Formula  Case  Theory  Remark  log10 of the per-collision reaction probability at 100 °C in the high-pressure limit  log10 of the per-collision reaction probability at 200 °C in the high-pressure limit  log10 of the per-collision reaction probability at 300 °C in the high-pressure limit  log10 of the per-collision reaction probability at 400 °C in the high-pressure limit
the gas-phase protolysis TaI5 + CH3CH2OH → Ta(CH3CH2O)I4 + HI  -  transition-state theory with Eckart tunneling on ωB97M-V//ωB97X-D3(BJ)  this method missed its lab check on rates  -3.9  -4.3  -4.5  -4.6
Ni(tmeda)Cl2 + SiH(CH3)3 → NiH(tmeda)Cl + SiCl(CH3)3 ligand-transfer reaction in the gas phase  tmeda: tetramethylethylenediamine  transition-state theory with Eckart tunneling on ωB97M-V//ωB97X-D3(BJ)  not checked against measurements  -18.3  -15.9  -14.3  -13.1